DFT (PBEsol) run on Tl5BiTe4 (space group C2/m), (0 1 0) face, slab thickness = 9.0 Å finished: surface energy = 0.3 J/m²
DFT (PBEsol) run on ordered InGaS1.5Se1.5 (space group C2) finished: lowest optical phonon at the zone centre (negative if imaginary) = 50.04 cm⁻¹
DFT (r2SCAN) run on SnS2 (space group Fd-3m) finished: volume = 24 Å³ per atom
DFT (r2SCAN) run on CaCuW2O8 (space group P-1) finished: lattice constant a = 4.853 Å, lattice constant b = 5.950 Å, lattice constant c = 6.130 Å
PET-OMat-S+D3(BJ) (machine-learned potential) run on AgBiSBr2 (space group Cmcm), neutral Bi_Ag center, 30 atoms per supercell, pure elements as reference finished: formation energy = 1.2 eV
PBEsol+DMFT run on AgNi5Te8 (space group I-4m2), neutral V_Ni center (4-fold site), 28-atom host supercell finished: largest lasting moment of a d shell in the paramagnet = 0.110 μB, largest instantaneous moment of a d shell = 1.018 μB
MS-PBEl run on MgVO2 (space group C2/m), Y_Mg center, 1 in every 8 substituted finished: net spin moment of the cell = 0.921 μB, largest spin moment on one atom = 2.513 μB
hybrid DFT (HSE06) run on BaSe2S (space group P-421m), (100) surface, 7.1 Å film finished: theoretical smallest direct gap = 2.337 eV